With G0W0@r2SCAN, we obtain for FePtAl$_{2}$ [No. 225] (start: r²SCAN) an excited-electron lifetime at 2 eV from one-shot GW of 5.5 fs, an electron inelastic mean free path λ at 2 eV in the G0W0 approximation of 1.4 nm, a quasihole lifetime at 2 eV from one-shot GW of 2.4 fs, an inelastic scattering length of holes at 2 eV in the G0W0 approximation of 0.5 nm and an electron inelastic mean free path λ at 5 eV in the G0W0 approximation of 2.0 nm.